Q: What does r²SCAN give for SrPdIn₂Ge (strontium palladium indium germanide) (I4mm)?
A: The (ρλ)_max (worst transport axis) is 16.3 ×10⁻¹⁶ Ω m².

Task: estimate the r²SCAN result for Nb₅As₄ (niobium arsenide) (I4/m).
Answer: (ρλ)_max (worst transport axis) 43.0 ×10⁻¹⁶ Ω m²

Q: What does r²SCAN give for the Sr-Pd-Ga compound SrPdGa₄ (Pmma)?
A: The (ρλ)_max (worst transport axis) is 21.5 ×10⁻¹⁶ Ω m².

Task: estimate the r²SCAN result for BaAu₃Ge (barium gold germanide) (P4/nmm).
Answer: (ρλ)_max (worst transport axis) 21.5 ×10⁻¹⁶ Ω m²

Q: What does r²SCAN give for Zr₅Si₄ (zirconium silicide) (P6₃/mcm)?
A: The (ρλ)_max (worst transport axis) is 34.4 ×10⁻¹⁶ Ω m².

Task: estimate the r²SCAN result for Ni₆GeSb (P4/mmm).
Answer: (ρλ)_max (worst transport axis) 21.3 ×10⁻¹⁶ Ω m²

Q: What does r2SCAN+rVV10 give for TaS₃ (tantalum sulfide) (P2₁/m)?
A: The (ρλ)_max (worst transport axis) is 129 ×10⁻¹⁶ Ω m².

Task: estimate the r2SCAN+rVV10 result for La₅Ge₂Te₂ (Cmce).
Answer: (ρλ)_max (worst transport axis) 42.3 ×10⁻¹⁶ Ω m²

Q: What does r²SCAN give for Nb₃Ru₅B₂ (niobium ruthenium boride) (P4/mbm)?
A: The (ρλ)_max (worst transport axis) is 87.8 ×10⁻¹⁶ Ω m².

Q: What does r²SCAN give for CaScPd₂As₂ (calcium scandium palladium arsenide) (P6₃/mmc)?
A: The (ρλ)_max (worst transport axis) is 30.0 ×10⁻¹⁶ Ω m².

Task: estimate the r²SCAN result for Ti₃VC₂Sb₂ (P3m1).
Answer: (ρλ)_max (worst transport axis) 31.7 ×10⁻¹⁶ Ω m²

Task: estimate the r²SCAN result for the Sc-Ni-Pd compound Sc₃NiPd (P2₁/m).
Answer: (ρλ)_max (worst transport axis) 29.7 ×10⁻¹⁶ Ω m²

Q: What does r²SCAN give for the Ti-Nb-Ru compound Ti₄NbRu₃ (Pmmm)?
A: The (ρλ)_max (worst transport axis) is 15.8 ×10⁻¹⁶ Ω m².

Q: What does r²SCAN give for the Zr-Zn-Al compound Zr₃Zn₂Al (P4/mmm)?
A: The (ρλ)_max (worst transport axis) is 29.4 ×10⁻¹⁶ Ω m².

Q: What does r²SCAN give for Ti₂TaC₃ (titanium tantalum carbide) (Pnma)?
A: The (ρλ)_max (worst transport axis) is 13.2 ×10⁻¹⁶ Ω m².

Q: What does r²SCAN give for NbSiSb (P4/nmm)?
A: The (ρλ)_max (worst transport axis) is 53.5 ×10⁻¹⁶ Ω m².

Task: estimate the r²SCAN result for UPt2Si2 (P4/nmm).
Answer: (ρλ)_max (worst transport axis) 32.0 ×10⁻¹⁶ Ω m²

Task: estimate the r²SCAN result for the La-Sn compound La₂Sn (Pnma).
Answer: (ρλ)_max (worst transport axis) 43.0 ×10⁻¹⁶ Ω m²

Task: estimate the r²SCAN result for the Cr-Fe-Rh compound CrFeRh₂ (I4̄m2).
Answer: (ρλ)_max (worst transport axis) 12.9 ×10⁻¹⁶ Ω m² and degree of spin polarization of the current -20 %

Q: What does r²SCAN give for Li₃Mn₃VS₈ (lithium manganese vanadium sulfide) (R3̄m)?
A: The (ρλ)_max (worst transport axis) is 116 ×10⁻¹⁶ Ω m² and the degree of spin polarization of the current is 100 %.

Q: What does r2SCAN+rVV10 give for the Ba-Ni-Rh-Zn compound Ba₄NiRh₂Zn (P6̄m2)?
A: The (ρλ)_max (worst transport axis) is 688 ×10⁻¹⁶ Ω m².

Task: estimate the r²SCAN result for Ta₅B₂P (I4/mcm).
Answer: (ρλ)_max (worst transport axis) 27.1 ×10⁻¹⁶ Ω m²

Task: estimate the r²SCAN result for the Ba-Ca-Au-Sn compound Ba₂CaAu₃Sn₄ (P4̄m2).
Answer: (ρλ)_max (worst transport axis) 62.6 ×10⁻¹⁶ Ω m²

Q: What does r²SCAN give for the Ca-Mg-Pd compound CaMgPd₂ (P4/mmm)?
A: The (ρλ)_max (worst transport axis) is 24.2 ×10⁻¹⁶ Ω m².